* amorphous multicomponent oxide with In, Ga and Zn cations in a mole ratio of 1:4:1, Ga atom (bonded to 4 O; 2.36 Å from the defect) at interstitial H (charge -1; as a hydroxyl; nearest metals Zn at 2.4 Å, Ga at 2.4 Å, Ga at 2.4 Å, Ga at 2.5 Å and Ga at 2.7 Å): DFT-r2SCAN (remark: such values missed their lab check; a learned potential made the glass; metals trap two of the electrons, and in HSE06 such forms are almost never as stable as charge +1; includes a lasting rearrangement of the glass) ⁷¹Ga quadrupolar coupling constant C_Q -17.3 MHz, asymmetry ηQ of the quadrupole coupling tensor 0.89
* amorphous oxide of Ga and Zn in the atomic ratio 2:1, Ga atom (bonded to 4 O at 1.82 to 1.87 Å), defect-free, quenched sample 7: r2SCAN with semicore states (remark: such values missed their lab check; a learned potential made the glass) ⁷¹Ga quadrupolar coupling constant C_Q -16.1 MHz
* amorphous In-Ga oxide (In:Ga = 1:5), Ga atom (bonded to 6 O; 3.27 Å from the defect) at an O vacancy holding two H (charge 0; as two H on metals; the missing O was bonded to 1 In and 2 Ga; nearest metals Ga at 2.0 Å, In at 2.0 Å, Ga at 2.4 Å, Ga at 3.0 Å and Ga at 3.2 Å): LAK on r2SCAN geometries (remark: such values missed their lab check; a learned potential made the glass) ⁷¹Ga quadrupolar coupling constant C_Q -17.8 MHz
* amorphous In-Ga oxide (In:Ga = 1:2), Ga atom (bonded to 4 O; 3.53 Å from the defect) at an O vacancy with one H 2.7 Å away (charge -1; as H on metal; the missing O was bonded to 1 In and 2 Ga; the metals nearest to the vacant site are Ga at 0.8 Å, In at 2.3 Å, Ga at 2.8 Å, Ga at 3.2 Å and Ga at 3.5 Å): HSE06 on r2SCAN geometries (remark: such values missed their lab check; a learned potential made the glass; metals trap two of the electrons, and in HSE06 such forms are almost never as stable as charge +1) ⁷¹Ga quadrupolar coupling constant C_Q 15.8 MHz
* amorphous Ga-Zn oxide (Ga:Zn = 1:1), Ga atom (bonded to 4 O; 3.84 Å from the defect) at an O vacancy (charge +2; the missing O was bonded to 1 Ga and 3 Zn; nearest metals Ga at 2.2 Å, Zn at 2.7 Å, Zn at 2.8 Å, Zn at 2.8 Å and Zn at 3.1 Å): LAK on r2SCAN geometries (remark: such values missed their lab check; a learned potential made the glass; includes a lasting rearrangement of the glass) ⁷¹Ga quadrupolar coupling constant C_Q 17.8 MHz
* amorphous oxide of Ga and Zn in the atomic ratio 5:1, Ga atom (bonded to 4 O at 1.85 to 1.90 Å), defect-free, quenched sample 3: r2SCAN with semicore states (remark: such values missed their lab check; a learned potential made the glass) ⁷¹Ga quadrupolar coupling constant C_Q 20.9 MHz
* Ga2O3 in the amorphous state, Ga atom (bonded to 4 O; 3.34 Å from the defect) (the higher in coupling of 2 such) at an O vacancy (charge 0; the missing O was bonded to 3 Ga; nearest metals Ga at 1.4 Å, Ga at 1.5 Å, Ga at 2.3 Å, Ga at 3.3 Å and Ga at 3.3 Å): DFT-r2SCAN (remark: such values missed their lab check; a learned potential made the glass) ⁷¹Ga quadrupolar coupling constant C_Q 11.9 MHz, asymmetry ηQ of the quadrupole coupling tensor 0.35
* amorphous multicomponent oxide with In, Ga and Zn cations in a mole ratio of 3:2:1, Ga atom (neighbours O at 1.81, 1.82, 1.82 and 2.01 Å; nearest metal In at 2.85 Å; 2.9 Å from the defect) at an O vacancy (charge +2; the missing O was bonded to 1 In, 2 Ga and 1 Zn; nearest metals Zn at 2.4 Å, Ga at 2.5 Å, In at 2.8 Å, Ga at 2.9 Å and Ga at 3.5 Å): HSE06 on r2SCAN geometries (remark: such values missed their lab check; a learned potential made the glass) ⁷¹Ga quadrupolar coupling constant C_Q 32.1 MHz, asymmetry ηQ of the quadrupole coupling tensor 0.25